DFT results

MnZnO2 in No. 115 / PBEsol+SOC / electronic density of states near the Fermi level (within about 0.4 eV) 0.187 states/eV per atom / max. atomic spin moment m_s 4.330 μ_B / maximum absolute local orbital moment 0.002 μ_B
Pt5Ni in No. 38 / AM05 / electronic density of states near the Fermi level (within about 0.4 eV) 1.674 states/eV per atom / spin polarisation in the vicinity of the Fermi level -19.97 % / max. atomic spin moment m_s 0.758 μ_B
TiNbO4 in No. 65 / AM05 / electronic density of states near the Fermi level (within about 0.4 eV) 0.523 states/eV per atom
rock-salt AlSb in Fm-3m / DFT (r2SCAN) / electronic density of states near the Fermi level (within about 0.4 eV) 0.468 states/eV per atom / largest normal-mode wavenumber at the simulation cell's Brillouin-zone center 202.6 1/cm